Calculated properties

Formula  Symmetry  Theory  Result
KNaSeO3  No. 164  r2SCAN  energy offset between the first and second valence bands 0.04 eV
SrPdIn2Si  I4mm  r2SCAN  unscreened Drude plasma frequency ħω_p 5.16 eV; minimum unscreened plasma energy over polarizations 5.01 eV; energy of the lowest plasmon mode 12.34 eV; solar absorptivity of the opaque material 44 %; T_lum (film thickness 10 nm) 17 %; spectral extent of optical hyperbolicity 0.00 eV